Computed values

We ran RPBE//rev-vdW-DF2 on the carbon-depositing step CH3C(C)O* → CH3CO* + C* on the (111) face of platinum (remark: not checked against measurements) and found that its reaction energy (each species adsorbed separately) is 0.34 eV.

When a C atom (bonded to H, 2 C and Hf; one of 10 alike) of intact adsorbed HfCp2Cl2 on Mo(110) with half a monolayer of O adsorbed at three-fold hollows in a (2×1) pattern (areal coverage of 0.89 per square nanometer) is calculated with r²SCAN ΔSCF on r²SCAN+rVV10 geometries (remark: not checked against measurements; the hole is probably overscreened in this small cell), the core-level C 1s binding-energy shift (relative to C bonded to H, 2 C and Hf in gaseous HfCp2Cl2, after adding the adsorbate-free surface's work function) is -0.23 eV and the final-state (screening) part of the C 1s shift (relative to C bonded to H, 2 C and Hf in gaseous HfCp2Cl2, after adding the adsorbate-free surface's work function) is -1.45 eV.

When Sn on As's site in zinc-blende InAs (F-43m) (charge +1, 2 unpaired electrons, no free-carrier scattering, 1e20 defects/cm³) is calculated with HSE06 (partly with r²SCAN force constants) + T-matrix and Boltzmann transport (remark: the same calculation in r2SCAN missed its lab check on dopants that give free carriers; the defect's scattering is probably a little low; leaves out scattering by the defect's spin or reorientation; rough, as its electronic state depends on the k-points), the lattice thermal conductivity at 300 K (with only the defect's force-constant change) is 13.4 W/(m K).

We ran DD-PBE0 on HSE06 geometries on palladium at a substitutional site in diamond (C) (charge +1, spin 1/2, about C3v symmetry, nucleus: Pd with 12 C at 1.85 to 2.56 Å, part of the defect, 1.86 Å from the atom with the most spin) and found that its net spin on the atom (in its Voronoi cell) is 0.200 electrons.

When Ta_Ga-doped α-Ga2O3 (R-3c) at 3.12% Ga-site occupancy (1.3×10^21 cm^-3) (periodic array of neutral dopants, undoped r2SCAN lattice, site symmetry 1, no SOC) is calculated with TASK on r²SCAN geometries (remark: not checked against measurements; another form is close in energy, and other methods may prefer it; dopant states pin the Fermi level, so the carrier count is an estimate), the shift of the valence band edge on doping (aligned at the host's cores) is -0.052 eV, the spectral weight kept by the valence band edge is 96 %, the share of the valence band edge on Ta is 0.1 %, the spin splitting of the valence band edge (minority minus majority) is 0.004 eV, the shift of the conduction band edge on doping (aligned at the host's cores) is 0.040 eV and the spectral weight kept by the conduction band edge is 97 %.

We ran hybrid DFT (HSE06) on a carbon substitutional on oxygen adjacent to a barium substitutional on hafnium in baddeleyite-type HfO2 (charge +1, spin 1/2, on the O site with 3 Hf at a mean 2.08 Å, about C1 symmetry, nucleus: Ba with 8 O at 2.37 to 3.33 Å, part of the defect, 3.08 Å from the atom with the most spin) (remark: this charge is never the stable one) and found that its quadrupole coupling eQVzz/h of ¹³⁷Ba is 179 MHz, its field-gradient asymmetry η is 0.61, its net spin on the atom (in its Voronoi cell) is 0.009 electrons, its net p spin on the atom (in its PAW sphere) is 0.003 electrons and its net d spin on the atom (in its PAW sphere) is 0.004 electrons.

When adsorbed Si3H8 → adsorbed SiH3SiH2SiH2 + adsorbed H on Co/Si-terminated CoSi(100) bearing 0.6 iPr-dad ligands per nm² (1.56 nm² cell, iPr-dad: 1,4-diisopropyl-1,4-diazabutadiene) is calculated with RPBE//rev-vdW-DF2 (remark: an adsorbed state may be short-lived), the reverse activation barrier from the separately adsorbed products is 0.35 eV.

When a gain peak (mostly the antisymmetric N-C stretch of CH3 bonded to N) in the infrared difference spectrum (after less before, reacting groups only, field normal to the surface, 20 cm-1 line width) of the step Ta(NMe2)5 → Ta(NMe2)4* + NMe2* on bare Ru(0001) (1.0 nm² cell) is calculated with r²SCAN+rVV10 (remark: not checked against measurements; the product may have lower forms), the infrared intensity gained (per cell, as that of one line of the same height) is 1.5 km/mol.

We ran RPBE//rev-vdW-DF2 on cyclo[C(CHCH)CHCHCHCH]* + * → cyclo[C(CHC)CHCHCHCH]* + H* on RuAl(110) (Al/Ru-terminated) (remark: not checked against measurements) and found that its reaction energy (each species adsorbed separately) is -0.02 eV.

We ran HSE06-D3(BJ)//r²SCAN+rVV10 on the etch step (*N)2(*NH)SiF + HF(g) → (*N)(*NH)SiF2 + *NH (HF breaking the Si-N back bond (to *N), with a neighbouring group of the surface as the proton's relay) on amorphous Si3N4 with 4.3 NH2 and 4.3 NH per nm² (at the Si that starts bonded to F at 1.61, N at 1.70, N at 1.78 and N at 1.82 Å, whose 1.82 Å bond breaks, 1.16 nm² cell) (remark: its edge-sharing tetrahedra may be unusually reactive; one patch of a glass that a learned potential made; one site of one small amorphous model; the surface is metastable, as it has a lower form) and found that its computed gap of the thin slab with its surface states (with the products adsorbed) is 4.77 eV.

When the reaction Ni(CH2CHCH2)(Cp)* → Ni(CH2CHCH)(Cp)* + H* on Ni-terminated δ-Ni2Si(100) (axes b < a < c) precovered with 13.4 Si per nm² (1.05 nm² cell) is calculated with harmonic transition-state theory on r²SCAN+rVV10//rev-vdW-DF2 (remark: the same calculation in rev-vdW-DF2 missed its lab check on clean surfaces' barriers; the surface itself rearranges; may be too fast, as any rise to the separated fragments isn't counted), the log10 of the forward rate constant in s⁻¹ (200 °C) is -1.0, the log10 of the forward rate constant in s⁻¹ (300 °C) is 1.5, the log10 of the forward rate constant in s⁻¹ (400 °C) is 3.3 and the log10 of the reaction probability per collision from the gas (300 °C) is 0.0.

When the reaction MoO2Cl2 → MoO2Cl* + Cl* (dissociative adsorption) on bare bixbyite In2O3(111) (1.78 nm² slab cell) is calculated with r²SCAN+rVV10 (remark: the product has a lower form), the zero-point correction to the reaction energy (from the separated reactants to the product) is 0.02 eV.

When RhCl3* → RhCl2* + Cl* on Si-terminated RhSi(011) (MnP type, b < a < c) with 15.2 H nm⁻² preadsorbed (simulation cell of 1.58 nm² in the surface plane) is calculated with RPBE//rev-vdW-DF2 (remark: an adsorbed state may be short-lived; the saddle has no imaginary mode on a rigid slab), the activation barrier from the adsorbed reactant is 0.96 eV.

When a C atom (in CHCuO2; bonded to H, 2 O and Cu) of the adsorbed product of the step O-Cu(hfac)* + HCOOH → O-Cu(O2CH)* + Hhfac (earlier: Cu(hfac)2 binds at O-H and loses hfac as Hhfac) on silanol-terminated SiO2 (α-cristobalite, (101) face) with 4.9 single ≡Si–OH sites per nm² (areal coverage of 0.61 per square nanometer) is calculated with PBEsol ΔSCF on r²SCAN+rVV10 geometries (remark: its lab check passed, but had no case like this; the product may have lower forms; less sure, as electrons probably drifted into a level that the hole pulls down), the core-level C 1s binding energy (from the vacuum level of the adsorbate-free surface, calibrated to one measured line) is 294.28 eV.

We ran r²SCAN+rVV10 on wurtzite AlN with Si on 6.25% of the cation sites and compensating vacancies on 2.08% of the cation sites ((0001) film at +3% biaxial strain, one quasi-random Al44Si3N48 cell, lowest unconstrained path found for polarization reversal in 48 formula units) and found that its volume per cation site (at the transition state) is 21.58 Å³, its c/a ratio (at the transition state) is 1.539 and its computed band gap (at the transition state) is 3.21 eV.

We ran DFT (PBEsol) on an individual carbon adatom on the surface of monolayer 1T-HfS2 (remark: not checked against measurements; the adatom is metastable, as it's lower once it enters or rearranges the surface) and found that its adsorption energy from the free atom (negative if bound) is -4.238 eV.

When the cleavage of the Si–O bond by HF in water for the Si(OH)2F-OSiH3 cluster model of SiO2 (4 added explicit waters, c(etchant) = 1 mol/L, along the associative path) is calculated with PBE0-D3(BJ)/SMD//B3LYP-D4 (remark: this method missed its lab check; in ωB97M-V/SMD it lies below a neighboring minimum, so is no barrier from that side), the Gibbs energy of the third transition state relative to the separated reactants (Si-O breaks, 25 °C) is 40.8 kJ/mol.

We ran DFT (LDA) on Se-doped monoclinic HfO2 (P21/c) with Se on 1.56% of anion sites (supercell of Hf32O63Se, σ_ij = 0 for all components) (remark: not checked against measurements) and found that its energy relative to the polar Pca21 phase is -55.6 meV per formula unit.

We ran LAK on r²SCAN geometries on an O atom (bonded to 1 Ga and 3 Zn at 1.84 to 2.13 Å) in non-crystalline Ga-Zn oxide of metal composition Ga:Zn = 1:1 (defect-free, melt-quenched sample 6) (remark: such values missed their lab check; a learned potential made the glass) and found that its quadrupole coupling C_Q of ¹⁷O is -2.95 MHz.

When an ordered monolayer of the thiol C6H5F9S (R-SH → RS* + ½ H2, R = 1H,1H,2H,2H-perfluorohexyl) on pristine Co(0001) (areal density 3.81 nm⁻², 2-molecule supercell) is calculated with optB88-vdW on rev-vdW-DF2 geometries (remark: not checked against measurements; uncertain by about 0.2 μB), the change in the ferromagnetic slab's spin moment on coating is -0.6 μB per molecule.

We ran DD-r²SCAN on Ir on Ge's site in rutile GeO2 (P42/mnm) (net spin 2 μB at charge +1 and 1 μB at charge 0) (remark: such barriers missed their lab check, and real ones can be far lower) and found that its classical capture barrier from the configuration-coordinate curves (electron capture at charge +1) is 1.72 eV, its Marcus capture barrier (electron capture at charge +1) is 1.74 eV, its classical capture barrier from the configuration-coordinate curves (hole capture at charge 0) is 0.47 eV and its Marcus capture barrier (hole capture at charge 0) is 0.45 eV.

We ran DFT (r2SCAN) on cleavage fracture on (110) planes in orthorhombic Si2N2O (Cmc21) (sinoite structure, axes c < b < a, cut between atomic planes 1.47 Å apart, N-terminated on both sides) and found that its rigid separation energy (at a rigid opening of 0.15 Å) is 0.239 J/m², its rigid separation energy (at a rigid opening of 0.3 Å) is 0.777 J/m², its rigid separation energy (at a rigid opening of 0.45 Å) is 1.431 J/m², its rigid separation energy (at a rigid opening of 0.6 Å) is 2.100 J/m², its rigid separation energy (at a rigid opening of 0.8 Å) is 2.924 J/m² and its rigid separation energy (at a rigid opening of 1.05 Å) is 3.779 J/m².

When BAs (F-43m) with Sn on 1.56% of the B sites (5.7×10²⁰ cm⁻³) (periodic array of neutral dopants, at the undoped r2SCAN lattice, no spin-orbit coupling) is calculated with DFT (r2SCAN) (remark: not checked against measurements), the Fermi level above the conduction band edge (undoped host with as many electrons in rigid bands) is 0.199 eV and the density of states at the Fermi level (undoped host with as many electrons in rigid bands) is 4.6e+21 per eV per cm³.

When the third transition state in the aqueous cleavage of the Si-Si bond of SiHF-Si on an edge of a ten-atom cage cut from silicon and capped with H, as on a (100) face (a cluster model of silicon) by OH⁻ with N(CH3)4⁺ (3 further explicit waters, etchant at 1 mol/L, its parts already together, associative path; at this point: H transfer) is calculated with ωB97M-V/SMD//B3LYP-D4, the intrinsic atomic orbital charge on the central Si is 1.28 e and the intrinsic atomic orbital charge on the leaving Si is -0.21 e.

We ran hybrid DFT (HSE06) on a zinc substitutional on silicon in 4H-SiC (Si h site, spin polarization 2 μB at q=0, 1 μB at q=-1, metastable at q=0 and q=-1) (remark: the spin is unsure; such values missed their lab check) and found that its relaxation energy (charge 0, from the geometry of charge -1) is 0.30 eV, its Huang Rhys factor (charge 0, from the geometry of charge -1) is 5.4, its effective phonon energy (charge 0, along the 0/-1 configuration coordinate) is 45 meV, its relaxation energy (charge -1, from the geometry of charge 0) is 0.29 eV, its Huang Rhys factor (charge -1, from the geometry of charge 0) is 4.7 and its effective phonon energy (charge -1, along the 0/-1 configuration coordinate) is 51 meV.

We ran DFT (r2SCAN) on a Zn atom (with a share of the trapped electrons; neighbours O at 2.01, 2.07 and 2.09 Å; nearest metal Zn at 2.61 Å; 1.6 Å from the defect) at an O vacancy (charge 0; the missing O was bonded to 4 Zn; nearest metals Zn at 1.6 Å, Zn at 1.7 Å, Zn at 1.8 Å, Zn at 2.0 Å and Zn at 3.4 Å) in non-crystalline In-Zn oxide of metal composition In:Zn = 1:5 (remark: a learned potential made the glass) and found that its gain of s electrons in the atom's sphere (relative to the same atom without the defect) is 0.06.

We ran rev-vdW-DF2 on SiH3SiH2 on Si-terminated tetragonal MoSi2(112) with 14.5 preadsorbed F atoms per nm² (simulation cell of 1.24 nm² in the surface plane) (remark: this method missed its lab check on clean surfaces; the surface itself rearranges; the layer rearranges into a higher form than its reference, and a lower one may exist; an adsorbed state may be short-lived; the layer has a lower arrangement that the search missed; may include a further rebuilding of the surface) and found that its formation energy (against SiH4(g) and H2(g)) is 0.16 eV and its change in adsorption energy from the clean surface (positive if weaker) is 1.08 eV.

We ran DFT (PBEsol) on NbAl3 (I4/mmm) (D022 structure, in uniaxial strain normal to (001), lateral lattice held) (remark: past the first instability in r2SCAN) and found that its true tensile stress (at 18% tensile strain) is 29.3 GPa, its true tensile stress (at 21% tensile strain) is 30.5 GPa, its true tensile stress (at 24% tensile strain) is 31.0 GPa, its true tensile stress (at 27% tensile strain) is 30.8 GPa and its true tensile stress (at 30% tensile strain) is 30.1 GPa.

When a Na adatom on Cu(110) is calculated with transition-state theory on RPBE with r²SCAN+rVV10's prefactor (remark: the same calculation in r2SCAN+rVV10 missed its lab check on barriers), the rate per path of hopping in the second easiest direction (25 °C) is 630000 s⁻¹, the rate per path of hopping in the second easiest direction (100 °C) is 1.3e+07 s⁻¹, the rate per path of hopping in the second easiest direction (250 °C) is 4.4e+08 s⁻¹ and the rate per path of hopping in the second easiest direction (400 °C) is 3.1e+09 s⁻¹.

We ran harmonic transition-state theory on optB88-vdW//rev-vdW-DF2 on the formation of Ni(CH2CHCH2)(CH2CHCH)* and H* from Ni(CH2CHCH2)2* on the Ni/Si-terminated NiSi(111) slab with N(CH3)2 preadsorbed at a surface density of 2.6 nm⁻² (simulation cell of 1.16 nm² in the surface plane) (remark: the same calculation in rev-vdW-DF2 missed its lab check on clean surfaces' barriers; the layer rearranges into a higher form than its reference, and a lower one may exist; any barrier to entering the layer is left out; may be too fast, as any rise to the separated fragments isn't counted) and found that its log10 of the reaction probability per collision from the gas (300 °C, if the layer doesn't block it) is 0.0.

When the band of the skeletal bend at CH bonded to two C and Ru (mixed with the skeletal bend at Ru bonded to five C and four Ta; bend of CH bonded to two C and Ru; the higher in wavenumber of 2 such; 2 modes per cell) at the reacting site after the step RuCp2 → Ru(C5H5)* + C5H5* on bare Ta(110) (1.2 nm² cell) is calculated with r²SCAN+rVV10 (remark: such values missed their lab check in r2SCAN+rVV10; the product may have lower forms), the harmonic wavenumber (intensity-weighted mean) is 838 cm-1.

When the gas-phase ion-pair formation e⁻ + NbCl4(NEtMe) → NbCl4⁻ + NEtMe⁺ (rearranged) + e⁻ is calculated with B2GP-PLYP-D3(BJ)//ωB97X-D3(BJ) (remark: not checked against measurements), the thermochemical threshold energy at 0 K is 5.44 eV.